Calculated properties

| Compound | Symmetry | Case | expt. | Functional | Computed band gap Eg [eV] |
|---|---|---|---|---|---|
| α-tin | Fd-3m | - | band gap 0.0 eV (α, 0 K) | DFT-HSE06 | 0.00 |
| Sn2B2O3Te2 | P3 | no spin | - | r2SCAN+rVV10 | 0.46 |
| LaPCl | P21/c | - | - | DD-r2SCANH with spin-orbit coupling | 1.56 |
| GaBeAsTe | Pca21 | - | - | DFT-HSE06 | 2.05 |
| Ir3In5Be4S16 | P-1 | - | - | r2SCANh | 2.25 |
| InHgAgI6 | C2 | - | - | DFT-PBE | 2.00 |
| KNiAlF6 | P312 | - | - | r2SCAN+rVV10 | 3.61 |
| GeH2S3 | Cc | - | - | DFT-HSE06 | 3.99 |
| W2LuLiO8 | C2/c | - | - | DFT-HSE06 | 5.11 |
| SbSeI | F-43m | - | SbSeI (Pnma): band gap 1.7 eV | DFT-HSE06 | 1.84 |
| RbSb | P3121 | - | RbSb (phase not stated): band gap 0.88 eV | DFT-HSE06 | 1.40 |
| antifluorite sodium telluride | - | - | - | DD-r2SCANH with spin-orbit coupling | 3.66 |
| VO | Cmcm | - | - | r2SCAN+U | 2.45 |
| TaTlXeCl6 | F-43m | - | - | r2SCAN+rVV10 | 2.77 |
| KRb2CsS4 | P31m | - | - | DFT-HSE06 | 2.67 |
| AlTl2NaF6 | Fm-3m | - | - | DFT-HSE06 | 5.63 |